## tetragonal K3BeF5 (I4/mcm, No. 140)
HSE06 results
calculated band gap: 8.78 eV

## triclinic Hg3HfCl6 (P-1, No. 2)
HSE06+D3 results
calculated band gap: 2.72 eV

## orthorhombic Bi2BrF7 (Imm2, No. 44)
r2SCAN+rVV10 results
calculated band gap: 2.79 eV

## trigonal Na3LuSb2F12 (P3, No. 143)
G0W0 with spin-orbit coupling results
calculated band gap: 7.57 eV

## hexagonal KNbS2 (P63/mmc, No. 194)
HSE06 results
calculated band gap: 1.36 eV

## trigonal Pb3Nb6Si4O26 (P31m, No. 157)
r²SCAN results
calculated band gap: 3.25 eV

## monoclinic InTeI (P21/c, No. 14)
HSE06 results
calculated band gap: 2.31 eV

## hexagonal Na2O2 (P-62m, No. 189)
GW (G0W0@r2SCAN) results
calculated band gap: 5.99 eV

## orthorhombic Na2Si2Se5 (Cmcm, No. 63)
HSE06 results
calculated band gap: 3.50 eV

## rhombohedral Ga4GeSiS4 (R3m, No. 160)
DD-r2SCANH with spin-orbit coupling results
calculated band gap: 1.57 eV

## In2(C2O4)(SeO3)2·4H2O (P-1)
HSE06 results
calculated band gap: 5.08 eV

## orthorhombic CaBrCl (Pmn21, No. 31)
r2SCAN+rVV10 results
calculated band gap: 5.09 eV

## rhombohedral BaTa2O3(AsO4)2 (R32, No. 155)
r²SCAN results
calculated band gap: 3.91 eV

## monoclinic KGeCl2F (P21/m, No. 11)
r2SCAN+rVV10 results
calculated band gap: 4.49 eV

## (NF4)(HF2) (I-4m2)
HSE06 results
calculated band gap: 5.34 eV

## PoS2 (P-3m1)
HSE06 results
calculated band gap: 1.09 eV

## Na5Ir2(HF2)F10 (P-1), no spin
r²SCAN results
calculated band gap: 1.99 eV

## tetragonal CaPb3F8 (I4/mmm, No. 139)
r²SCAN results
calculated band gap: 5.14 eV

## LuScNi2B8 (Amm2)
r²SCAN results
calculated band gap: 0.00 eV

## monoclinic AgP2 (P21/c, No. 14)
HSE06 results
calculated band gap: 1.16 eV

## cubic KAu2 (Fd-3m, No. 227)
r²SCAN results
calculated band gap: 0.00 eV

## orthorhombic BaB2C6 (Fmm2, No. 42)
r²SCAN results
calculated band gap: 0.00 eV

## monoclinic KHgScS3 (P21/m, No. 11)
HSE06 results
calculated band gap: 2.77 eV

## Ba2ScHO3 (I4mm)
HSE06 results
calculated band gap: 5.01 eV